Computed values

Cu2CdIn2Se5 in Cm, (010) surface, 4.1 Å film | HSE06 | electron affinity χ 3.70 eV
ZnHgSe2 in I-42d, #122, (110) surface plane, 10.4 Å thick film | HSE06 | electron affinity χ 4.28 eV
TlMoOCl4 in C2, #5, freestanding sheet, N = 2 layers | MS-PBEl | electron affinity χ 5.31 eV
PdF4 in Cmce, #64, freestanding sheet, N = 3 layers | HSE06+D3(BJ) (remark: doubtful) | electron affinity χ 9.86 eV
Al2GeO5 in Cmcm, #63, (001) surface plane, 4.7 Å thick film | SCAN | electron affinity χ 2.90 eV
PtSSe in R-3m, #166, freestanding sheet, N = 2 layers | rVV10 | electron affinity χ 5.24 eV
TlLaI, freestanding sheet | optB88-vdW | electron affinity χ 3.90 eV
Sc2S3 in R-3c, #167, (10-10) surface plane, 3.7 Å thick film | EV93 | electron affinity χ 3.50 eV
GaAlN2 in Pna21, (010) surface, 12.6 Å film | TASK | electron affinity χ 1.92 eV
SnP2O6F2 in P-3, #147, freestanding sheet, N = 2 layers | LDA | electron affinity χ 4.22 eV
Ga6PAs5 in Cm, #8, (010) surface plane, 6.0 Å thick film | HSE06@PBE | electron affinity χ 4.55 eV
CrLaS3 in Pnma, #62, (001) surface plane, 13.0 Å thick film | r²SCAN | electron affinity χ 4.10 eV
NaKTeBr6 in P312, #149, (11-20) surface plane, 7.3 Å thick film | GGA-PBEsol | electron affinity χ 4.24 eV
MgCa2S3 in P-3m1, #164, (11-20) surface plane, 9.7 Å thick film | HISS | electron affinity χ 1.93 eV
CdPb3SeTe3 in Amm2, #38, (010) surface plane, 13.2 Å thick film | GGA-PBEsol (remark: doubtful: the cell's symmetry or starting geometry may have kept it from a lower structure) | electron affinity χ 4.53 eV
BaPdCl4 in Pbcn, (010) surface, 12.4 Å film | HSE06 | electron affinity χ 3.74 eV